DFT results

transition-state theory on r2SCAN+rVV10 predicts that the reaction O-H* + Ru(tmm)(CO)3 → O-Ru(CO)3(tmm·H)* (Ru(tmm)(CO)3 = tricarbonyl(trimethylenemethane)ruthenium) at a full inhibitor layer of 3-hexyne (bound by hexyne + H* → C6H11*; 2.7 per nm²) on amorphous TiO₂ surface bearing 4.1 OH groups per nm² (1.46 nm² surface unit cell, gas-phase pressure of 10 Pa) (remark: not checked against measurements; one patch of a glass that a learned potential made; the product can fall back, so it assumes a further step that takes 1 s; with estimated vibrations) has a log10 of the net rate per site in s⁻¹ at 150 °C, for this reaction in the absence of competing ones of -21.5, a log10 of the net rate per site in s⁻¹ at 250 °C, for this reaction in the absence of competing ones of -20.0 and a log10 of the net rate per site in s⁻¹ at 350 °C, for this reaction in the absence of competing ones of -19.1.

r2SCAN+rVV10 predicts that wurtzite AlN alloyed with Mg and Ta at 16.7% and 8.33% of the cation sites, respectively ((0001) film, -1% biaxial strain, one Al₃₆Mg₈Ta₄N₄₈ SQS) (remark: not checked against measurements) has a longitudinal wave velocity along the c axis at constant electric displacement of 9.14 km s⁻¹.

r2SCAN+rVV10 gives non-polar orthorhombic (Pbcn) HfO2 with Si on 3.12% of the cation sites and uncompensated vacancies on 1.56% of the O sites (stress-free, one quasi-random Hf31SiO63 cell) (remark: not checked against measurements) a min(a_pc, b_pc, c_pc) of 4.898 Å, an intermediate axis length of the pseudocubic unit cell of 5.167 Å and a longest cell edge in the pseudocubic setting of 5.696 Å.

DFT-r2SCAN gives Si on Ga's site next to interstitial H in wurtzite GaN (space group P63mc) (charge 0, Cs symmetry, local vibrational mode: the 9th highest of 11, in a phonon gap) a KE(defect Si)/KE(mode) of 0.47, a fraction of the mode's kinetic energy on an N atom 1.82 Å from the defect's Si (largest fraction among 3 such atoms) of 0.09, a fractional contribution to the mode's kinetic energy from the 2nd largest contributor of 3 nitrogen atoms 1.82 Å from the defect's silicon of 0.06, a fractional contribution to the mode's kinetic energy from the 3rd largest contributor of 3 nitrogen atoms 1.82 Å from the defect's silicon of 0.05, a modal KE fraction (N neighbour, 1.94 Å from defect Si) of 0.05 and a kinetic energy fraction of the mode localized on a Ga neighbor at 1.93 Å from the defect H of 0.03.